[r2SCAN+rVV10 on rev-vdW-DF2 geometries] bare W(110), ordered monolayer of the phosphonic acid C12H24F3O3P (R-PO(OH)2 → RPO3H* + ½ H2, R = 12,12,12-trifluorododecyl) (remark: not checked against measurements; a small difference, which magnifies errors): ΔE per added molecule (3.54 → 4.04 molecules/nm², ΔE < 0 favorable) = -4.3 eV, ΔE per added molecule (4.04 → 4.72 molecules/nm², ΔE < 0 favorable) = -5.3 eV
[HSE06 on r2SCAN geometries] amorphous In-Ga-Zn oxide (In:Ga:Zn = 1:4:1), Ga atom (bonded to 4 O; 3.15 Å from the defect) at interstitial H (charge -1; as H on metal; nearest metals Ga at 1.6 Å, Ga at 2.9 Å, Ga at 3.1 Å, In at 3.2 Å and In at 3.2 Å) (remark: such values missed their lab check; a learned potential made the glass; usually not the lowest form at this charge; includes a lasting rearrangement of the glass): quadrupole interaction constant C_Q of the ⁷¹Ga nucleus = 11.4 MHz
[r2SCAN+rVV10] hydroxylated (111) surface of bixbyite-type In2O3 with a bridging OH coverage of 3.4 nm⁻², S atom (in CH3O3S; bonded to 3 O and C) of the adsorbed product of the step OH* + MeSO3H → O3SMe* + H2O, adsorbate coverage of 0.56 per nm² (remark: the product may have lower forms): minimum S–O bond length = 1.46 angstrom, maximum S–O bond length = 1.47 angstrom, sulfur–carbon bond length = 1.76 angstrom, height z (z = 0 at the top heavy atom of the adsorbate-free surface) = 1.1 angstrom
[B2GP-PLYP-D3(BJ)//ωB97X-D3(BJ)] gaseous NiH2, name: nickel dihydride (remark: not checked against measurements; a ground state's spin is unsure): vertical ionization energy = 9.84 eV, first adiabatic ionization energy (cation relaxes to a rearranged structure) = 6.69 eV, EA_ad = 2.33 eV
[DFT (LDA)] polar orthorhombic (Pca21) ZrO2 with Y on 3.12% of the cation sites and V on 3.12% of the cation sites, stress-free, one quasi-random Zr30YVO64 cell, single domain, axis 1 the long one and 3 along the polarization as counted from fluorite (remark: not checked against measurements): stiffness tensor element c11 = 353 GPa, stiffness tensor element c22 = 372 GPa, stiffness tensor element c33 = 361 GPa, stiffness tensor element c23 = 125 GPa, stiffness tensor element c13 = 113 GPa, stiffness tensor element c12 = 140 GPa
[DFT (r2SCAN)] sphalerite-structure AlN:(Zn,Zr) with 25 at.% Zn and 25 at.% Zr relative to all cations, zero stress, one Al24Zn12Zr12N48 special quasirandom structure (SQS) (remark: the same calculation in HSE06 missed its lab check): theoretical E_gap (counting any defect levels) = 1.74 eV
[DFT (r2SCAN)] amorphous indium-zinc oxide (1:5 In:Zn), In atom (with a share of the trapped electrons; neighbours O at 2.09, 2.19 and 2.22 Å; nearest metal Zn at 2.75 Å; 2.31 Å from the defect) at interstitial H (charge -1; as a hydroxyl; nearest metals In at 2.3 Å, Zn at 2.4 Å, Zn at 2.5 Å, Zn at 2.5 Å and Zn at 2.6 Å) (remark: such values missed their lab check, which had only other elements; a learned potential made the glass; metals trap two of the electrons, and in HSE06 such forms are almost never as stable as charge +1): ¹¹⁵In C_Q = -304 MHz, ηQ = 0.21
[r2SCAN+rVV10//rev-vdW-DF2] CrB-type HfAl in Cmcm: heat of formation at 298 K from harmonic phonons = -0.453 eV atom⁻¹
[HSE06 on r2SCAN geometries] amorphous In-Ga-Zn oxide (In:Ga:Zn = 2:2:1), In atom (bonded to 5 O; 2.78 Å from the defect) at interstitial H (charge -1; as a hydroxyl; nearest metals In at 2.6 Å, Ga at 2.7 Å, In at 2.8 Å, In at 2.9 Å and In at 2.9 Å) (remark: such values missed their lab check, which had only other elements; a learned potential made the glass; the structure isn't a minimum in HSE06; metals trap two of the electrons, and in HSE06 such forms are almost never as stable as charge +1; includes a lasting rearrangement of the glass): ¹¹⁵In C_Q = 283 MHz
[rev-vdW-DF2 with spin-orbit coupling] an antiparallel bilayer of SnS2 in AbC AcB stacking, sites lettered from the bottom, anions in capitals, doped by two symmetric gates, carriers at 300 K, atoms held fixed, steps are vacuum above minus below, each extrapolated to the plane midway between the outermost atoms (remark: the same calculation in r2SCAN+rVV10 missed its lab check): potential step ΔV at 3×10¹³ cm⁻² hole doping = 5.7 mV, potential step ΔV at 1×10¹³ cm⁻² hole doping = 10.7 mV, potential step ΔV at 0.3×10¹³ cm⁻² hole doping = 15.5 mV, electrostatic potential step without doping = 18.8 mV, step in electrostatic potential with 0.3×10¹³ excess electrons per cm² = 12.0 mV, step in electrostatic potential with 1×10¹³ excess electrons per cm² = -0.3 mV
[rev-vdW-DF2] SiH3I_ads → SiH2I_ads + H_ads on silicon-terminated CoSi2(111) (remark: this method missed its lab check; the saddle is mainly another motion than the bond's breaking): transition-state energy relative to the adsorbed reactant = 0.34 eV, transition-state energy referenced to the vapor-phase reactant = -0.05 eV
[HSE06 ΔSCF on r2SCAN+rVV10 geometries] gaseous toluene, C atom (bonded to 3 H and C), isolated gas-phase molecule: C 1s BE (vs. E_vac, one-point calibration to experiment) = 290.67 eV, C 1s CLS relative to C coordinated to 4 H in an isolated CH4 molecule = -0.17 eV
[PBE0-D3(BJ)//ωB97X-D3(BJ)] gas-phase dissociation EtCp → C5H4 (SMILES [C]1C=CC=C1) + C2H5, parent molecule: ethylcyclopentadienyl radical (remark: not checked against measurements): ΔE_diss(0 K) = 4.34 eV
[TASK on r2SCAN geometries] InGaZnO4 (R3m) containing 1.4×10²¹ cm⁻³ of W_In defects (11.1% of In sites), crystal with separate Ga and Zn layers, neutral dopants in a periodic supercell, undoped r2SCAN lattice parameters, Cs site symmetry, without SOC (remark: not checked against measurements; dopant states pin the Fermi level, so the carrier count is an estimate): Fermi level position with respect to the conduction band edge (EF − Ec) = 0.475 eV
[RPBE] cubic Ga2 Li1 Pt1 in No. 225 (remark: not checked against measurements): electron-phonon coupling constant λ = 0.479, transport electron-phonon coupling constant λtr = 0.468, logarithmic average phonon frequency ω_log = 10.5 meV
[DFT (r2SCAN)] Gd-doped, O-deficient tetragonal ZrO2 (P42/nmc) with Gd on 6.25% of cation sites and compensating vacancies on 1.56% of O sites, in-plane cell vectors of the polar phase's (001) plane scaled by -3% biaxial strain, own orientation of lowest energy, one special quasi-random Zr30Gd2O63 cell (remark: the same calculation in r2SCAN+rVV10 missed its lab check): direction-averaged clamped-strain static permittivity = 37.9, static dielectric constant ε33 along the film normal (fixed strain, 4-fold axis along the normal) = 20.1, lowest principal static κ at fixed strain = 20.1, second-largest principal static permittivity at constant strain = 44.9, largest principal static dielectric constant at fixed strain = 48.7
[DFT (r2SCAN)] Ti2CN in I41/amd, Al on C's site, an ordered alloy (remark: not checked against measurements): dissolution energy of Al with bulk Al and diamond as reference states = 6.74 eV
[r2SCAN+rVV10//rev-vdW-DF2] Cl-precovered Mo(110) (8.9 Cl per nm²) with adsorbed HCl, surface cell area 1.12 nm² (remark: the same calculation in rev-vdW-DF2 missed its lab check on clean surfaces; an adsorbed state may be short-lived; it binds differently on the clean surface): adsorption energy relative to that on the clean surface (positive = destabilized) = 0.22 eV
[r2SCAN on HSE06 geometries] wurtzite ZnO in No. 186, point defect Au_Zn, charge +2, spin 1/2, about Cs symmetry, nucleus: Zn with 4 O at 1.93 to 2.05 Å, 2.03 Å from the atom with the most spin (remark: the isotropic part lacks core polarization): isotropic part of the zinc-67 hyperfine coupling = -9.27 MHz, axial component (A∥ − A_iso)/2 of the ⁶⁷Zn hyperfine tensor = 0.54 MHz
[RPBE//rev-vdW-DF2] PH3 adsorbed on the Mo/N-terminated (001) surface of β-Mo2N (remark: the same calculation in rev-vdW-DF2 missed its lab check): chemisorption or physisorption energy (negative if bound) = -0.69 eV
[hybrid DFT (HSE06)] cubic C in No. 227, point defect Cl_C, charge -2, spin 1/2, about Cs symmetry, nucleus: C with 4 C at 1.53 to 1.55 Å, 2.34 Å from the atom with the most spin, mean of 2 alike: smallest-magnitude principal value of the ¹³C hyperfine tensor = 34.7 MHz, principal ¹³C hyperfine coupling constant of intermediate magnitude = 34.9 MHz, largest-magnitude principal value of the ¹³C hyperfine tensor = 42.5 MHz, core contribution to A_iso(¹³C) = -1.59 MHz
[r2SCAN+rVV10 on rescaled rev-vdW-DF2 geometries] Zn in place of one Ru atom 0.8 Å below the stepped Ru(10-15) surface (remark: the same calculation in rev-vdW-DF2 missed its lab check on pure metals): reaction energy ΔE for host + Zn(s) → Zn-substituted host + Ru(s) = -0.68 eV, energy of segregation from the corresponding site 3.9 Å deep to this site (negative if favorable) = -1.02 eV
[ωB97X-D3(BJ)] exit-channel complex of the gas-phase IrF6 + Al(CH3)3 → Ir(CH3)F5 + Al(CH3)2F ligand exchange, 2S + 1 = 4: entropy minus the summed entropies of the isolated reactants, all at 1 bar and 298 K = -112.6 J/(mol K), length of the shorter additional bond between the reactants (F-Al) = 1.77 angstrom, Mayer bond order of the shorter additional F-Al bond between the two reactants = 0.72, fluorine–aluminum interatomic distance (longer additional reactant–reactant bond) = 1.92 angstrom, Mayer bond order of the longer additional F-Al bond between the two reactants = 0.47, sum of Hirshfeld charges on the atoms of the first reactant = -0.51 e
[optB88-vdW//r2SCAN+rVV10] amorphous Ta2O5 with 4.7 OH/nm², reaction SiMe3(NMe2) → SiC5H15N(H)* (in which the surface's O-H bond parts, with what it took from the surface in brackets; SiMe3(NMe2) = (dimethylamino)trimethylsilane), 1.27 nm² supercell (remark: not checked against measurements; one patch of a glass that a learned potential made; the slab has a lower form): final-state energy with products adsorbed, relative to reactants at infinite separation = -1.61 eV
[DFT (r2SCAN)] amorphous gallium-zinc oxide (1:5 Ga:Zn), O vacancy (charge +1; the missing O was bonded to 1 Ga and 3 Zn; nearest metals Ga at 1.8 Å, Zn at 2.3 Å, Zn at 2.3 Å, Zn at 2.4 Å and Zn at 3.5 Å) (remark: not checked against measurements; a learned potential made the glass; this form is never the stable one in HSE06): In, Ga and H hyperfine-induced ESR width (SD of the full spectrum about its centre) = 67.2 mT, overall ESR hyperfine broadening from In, Ga and H nuclei (standard deviation σ, single dominant nucleus excluded) = 0.9 mT, PR_spin (fraction of cell, ≈150 atoms) = 0.045
[CCSD(T)//PBE0-D3(BJ)] gas-phase reaction TeH(OH) → Te + H2O (remark: not checked against measurements; the products need a change of spin): single-step enthalpy barrier at 298 K = 165.4 kJ/mol
[optB88-vdW//rev-vdW-DF2] surface reaction HCO(a) → CO(a) + H(a) on Rh(111) at a pre-existing CO coverage of 6.0 nm⁻², surface cell area 1.01 nm² (remark: the same calculation in rev-vdW-DF2 missed its lab check on clean surfaces' barriers): transition-state energy relative to the adsorbed reactant = 0.52 eV, reverse activation energy relative to the separately adsorbed products = 1.35 eV, transition-state energy relative to that on the clean surface, both referenced to the gas phase = 0.10 eV
[PBE0-D3(BJ)] gaseous SiF2I2: silicon-fluorine bond length = 1.58 angstrom, silicon-iodine bond length = 2.40 angstrom
[r2SCAN+rVV10] Al(111)/wz-Al0.67Sc0.33N(0001)/Al(111) heterostructure under short-circuit conditions, 10 cation layers thick, ordered alloy with minority cations in zigzag chains, fcc Al strained to match the film, abrupt interfaces, single domain (remark: not checked against measurements): lower principal epitaxial strain of the electrode on the film (tensile positive) = 0.0 %, highest eigenvalue of the in-plane strain tensor of the electrode matched to the film (tension positive) = 0.5 %
[transition-state theory on HSE06-D3(BJ)//r2SCAN+rVV10] amorphous SiO2 with a surface OH density of 4.1 nm⁻², etch step (*O)3SiF + FNO(g) → (*O)2SiF2 + *ONO (FNO breaking the Si-O back bond), at the Si atom initially bonded to one F (1.58 Å) and three O (1.60, 1.61, 1.63 Å), 1.60 Å bond cleaved, 1.45 nm² surface cell (remark: r2SCAN+rVV10 missed its lab check on barriers; a lower path may exist; one patch of a glass that a learned potential made; one site of one small amorphous model; the reference surface relaxed to a lower form; the surface is metastable, as it has a lower form): decadic logarithm of the barrier-crossing frequency per vacant site in s⁻¹ from the gas at 1 Torr and 25 °C = -3.7, decadic logarithm of the barrier-crossing frequency per vacant site in s⁻¹ from the gas at 1 Torr and 250 °C = -1.5, decadic logarithm of the barrier-crossing frequency per vacant site in s⁻¹ from the gas at 1 Torr and 600 °C = -0.2, log10 of the forward rate constant (s⁻¹) at 25 °C, starting from the adsorbed reactant = 1.0, log10 of the forward rate constant (s⁻¹) at 250 °C, starting from the adsorbed reactant = 5.4, log10 of the forward rate constant (s⁻¹) at 600 °C, starting from the adsorbed reactant = 7.7
[hybrid DFT (HSE06)] ZnInGaO4 in R3m, Nb on Ga's site (remark: a further charge may be stable): highest stable charge state = 2 e, lowest thermodynamically stable charge state = 0.00 e
[LC-ωPBE-D3(BJ)/SMD//B3LYP-D4] aqueous Si-N scission with HF as the etching species (Si(NH2)3-NHBH2 cluster for SiBN), plus 3 explicit H2O, etchant conc. 1 M, proceeding associatively (remark: this method missed its lab check; the change with temperature is unreliable; probably overstates the barrier, as another protonated group would leave first; ωB97M-V's Si-N barriers are far below those from measured etch rates): common logarithm of the transition-state theory (TST) rate per bond per second in 1 molar etchant at 80 °C = -1.5